First-principles data

Q: What does ωB97M-V//ωB97X-D3(BJ) give for gaseous Ru(cod) (name: (1,5-cyclooctadiene)ruthenium)?
A: The E(cation//cation) − E(cation//neutral) is -0.20 eV.